DFT results

According to optB88-vdW on rev-vdW-DF2 geometries, an ordered monolayer of the alkyne C14H26 (R-C≡CH → RCC* + ½ H2, R = dodecyl) on pristine TiN(100) (surface density 4.48 molecules per nm², 2 in each cell) (remark: not checked against measurements) has an average reaction energy per adsorbate (uncoated surface and gas as reference, negative = favourable) of -1.78 eV. According to optB88-vdW on rev-vdW-DF2 geometries, an ordered monolayer of the aminosilane C22H49NSi (O-H* + R-SiMe2(NMe2) → O-SiMe2R* + HNMe2, R = octadecyl) on α-cristobalite SiO2(101) with 4.9 Q³ silanols per nm² (surface density 2.45 molecules per nm², 2 in each cell) (remark: not checked against measurements) has an average reaction energy per adsorbate (uncoated surface and gas as reference, negative = favourable) of -2.78 eV. At the optB88-vdW on rev-vdW-DF2 geometries level, an ordered monolayer of the amine C4H11N (R-NH2 → RNH2*, R = butyl) on pristine (001) facet of monoclinic-phase HfO2 (surface density 3.79 molecules per nm², 1 in each cell) (remark: not checked against measurements) shows an average reaction energy per adsorbate (uncoated surface and gas as reference, negative = favourable) of -2.02 eV. According to optB88-vdW on rev-vdW-DF2 geometries, an ordered monolayer of the thiol C4H10S (R-SH → RS* + ½ H2, R = butyl) on bare Ru(0001) surface (surface density 4.54 molecules per nm², 2 in each cell) (remark: not checked against measurements) has an average reaction energy per adsorbate (uncoated surface and gas as reference, negative = favourable) of -2.40 eV.